Simulation summary

formula  symmetry  method  remark  enthalpy of formation [eV atom⁻¹]
IrZr2  I4/mcm  r²SCAN+rVV10  doubtful: it includes the strain energy of another functional's geometry  -0.72
Ta2W3  R-3m  DFT (r2SCAN)  -  -0.12
GeMgN2  R-3m  SevenNet-0 (machine-learned potential)  -  -0.38
TiAgGa2  P3m1  MACE-MPA-0 (machine-learned potential)  -  -0.06